Calculated properties

monoclinic ordered PbSn<sub>0.5</sub>Ge<sub>0.5</sub>Cl<sub>4</sub> in P2/m, No. 10 by PBEsol0 -> computed electronic band gap 4.14 eV
beta-elemental tin(001) surface, 11.1 Å thin film by r2SCAN meta-GGA -> computed electronic band gap 0.00 eV; vs lab value: bulk Sn (I41/amd): band gap = 0 eV (a metal, no gap)